With binary-encounter-Bethe (BEB) theory on Hartree-Fock orbitals with an ωB97M-V threshold, we obtain for gaseous SiCl2(NCO) (name: dichloro(isocyanato)silicon) (remark: not checked against measurements) a Maxwellian electron-impact ionization rate coefficient at T_e = 2 eV of 2.3e-16 m³/s, a Maxwellian electron-impact ionization rate coefficient at T_e = 3 eV of 1.9e-15 m³/s, a Maxwellian electron-impact ionization rate coefficient at T_e = 5 eV of 1.4e-14 m³/s and a Maxwellian electron-impact ionization rate coefficient at T_e = 10 eV of 7.7e-14 m³/s.
With LAK with a full core hole on r2SCAN geometries, we obtain for an O atom (neighbours Zn at 2.11 Å (which has 4 O), In at 2.12 Å (5 O), Zn at 2.20 Å (5 O), In at 2.32 Å (5 O); 2.54 Å from the defect) at an O vacancy (charge +2; the missing O was bonded to 3 In; nearest metals In at 2.3 Å, In at 2.6 Å, In at 2.6 Å, Zn at 2.9 Å and In at 2.9 Å) in amorphous In-Ga-Zn-O (In:Ga:Zn = 5:1:3) (broadened by 1 eV, energy scale aligned to the experimental peak of ZnO) (remark: not checked against measurements; a learned potential made the glass) an O K-edge XANES peak height (absolute cross section, peak 1 of 4) of 0.86 Mb, an O K-edge XAS peak cross-section (peak 2 of 4) of 0.86 Mb, a σ_abs at the 3rd of 4 O K-edge peaks of 0.47 Mb and a σ_peak (O K-edge, peak 4 of 4) of 0.38 Mb.
With LAK, we obtain for SrNi12B6 (R-3m) (r2SCAN structure) a product of bulk resistivity and electron mean free path for current along a, with constant mean free path of 14.2 ×10⁻¹⁶ Ω m², a ρ₀λ product along c (constant mean free path approximation) of 14.1 ×10⁻¹⁶ Ω m² and a resistivity scaling figure of merit ρλ (constant-λ approximation, from orientation-averaged σ) of 14.1 ×10⁻¹⁶ Ω m².
With r2SCAN+rVV10, we obtain for Si-substituted α-PbO2-type TiO2 (4 Si_Ti per 8 f.u.) (one SQS supercell relaxed to zero stress, P1 symmetry) (remark: not checked against measurements; the α-PbO2-type cell's phonons weren't tested) a lattice constant along the shortest axis of 4.327 Å, a middle lattice parameter of 4.672 Å, a lattice constant along the longest crystallographic axis of 5.245 Å, a formula unit volume V_fu of 26.50 Å^3 and a maximum displacement d_max from ideal sites of 0.21 Å.
With r2SCAN+rVV10, we obtain for NMe3 adsorbed on α-cristobalite SiO2(101) with 4.9 single silanols per nm² (associative (non-dissociative) adsorption at 0.61 nm⁻²) a surface distortion energy of 0.32 eV, an energy cost of distorting the adsorbate from its free geometry to its adsorbed geometry of 0.02 eV, an interaction energy of the deformed adsorbate and surface of -1.21 eV and an E_ads,nl (nonlocal dispersion part of the adsorption energy) of -0.22 eV.
With HISS, we obtain for a self-trapped-hole peroxide center with net charge +2 in amorphous In-Zn mixed oxide ([In]:[Zn] = 1:3) (on atoms within a few Å of an O site at the top of the valence band, originally bonded to Zn at 1.91 Å, Zn at 1.93 Å, Zn at 1.97 Å, Zn at 2.18 Å, Fermi level at the conduction band minimum, against the perfect film) (remark: a learned potential made the glass; not checked against measurements, and a related check on crystals missed; one site in one model) a defect formation energy E^f[X^q] for q = +2 of 3.14 eV.
With LDA on rescaled PBEsol geometries, we obtain for the CoSi2(223) surface (unreconstructed fluorite lattice, miscut from (111), terraces capped by a whole Si-Co-Si triple layer, energetically preferred edge in PBEsol with chemical potentials halfway between their limits, 5-coordinate Si as the most undercoordinated atom, 1 additional Si atom per repeat compared with the bulk and terraces) (remark: not checked against measurements) a work function φ of 5.10 eV.
With r2SCAN+rVV10//rev-vdW-DF2, we obtain for the COH/Rh(111) adsorption system (remark: the same calculation in rev-vdW-DF2 missed its lab check; the slab's lower magnetic state isn't used) an E_form (ref. CH4(g), H2O(g), H2(g)) of 0.90 eV.
With PBEsol ΔSCF on r2SCAN+rVV10 geometries, we obtain for a surface Mo atom (bonded to O and 10 Mo, and to O of the adsorbate; 1.1 Å below the adsorbate-free surface's top heavy atom; one of 2 alike) beside intact adsorbed OH on Mo(110)-(2×1)-O (θ = 1/2, 3-fold hollow sites) (at a coverage of 0.89/nm²) a Mo 3d5/2 binding energy (referenced to the Fermi level, calibrated to one measured line) of 228.10 eV and a Mo 3d5/2 relative binding energy (substrate line set to zero) of 0.20 eV.
With PBE0-D3(BJ)//ωB97X-D3(BJ), we obtain for gas-phase negative ion formation via e⁻ + NiF3 → NiF2⁻ + F (remark: not checked against measurements) a 0 K thermochemical limit for the reaction of -0.20 eV.
Calculations on ligand substitution in aqueous medium according to [Zn(H2PO4)(H2O)5]⁺ + H2PO4⁻ → [Zn(H2PO4)2(H2O)3] + 2 H2O (ligand, in any protonation state: phosphate) with r2SCAN-D4/SMD//B3LYP-D4 with 12 explicit outer waters (remark: the same calculation in ωB97M-V/SMD missed its lab check; the method's mean absolute error on like measurements is 1.9 log units) yield a log10 of the stability constant at 25 °C of 0.0.
Calculations on the gas-phase reaction between WF6 and SiCl3 yielding WF5 and SiCl3F by abstraction with transition-state theory with Eckart tunneling on ωB97M-V//ωB97X-D3(BJ) (remark: not checked against measurements; strong spin-orbit coupling is left out) yield a log10(k_∞/cm³ molecule⁻¹ s⁻¹) at 100 °C of -15.8, a log10(k_∞/cm³ molecule⁻¹ s⁻¹) at 200 °C of -15.4, a log10(k_∞/cm³ molecule⁻¹ s⁻¹) at 300 °C of -15.2 and a log10(k_∞/cm³ molecule⁻¹ s⁻¹) at 400 °C of -15.0.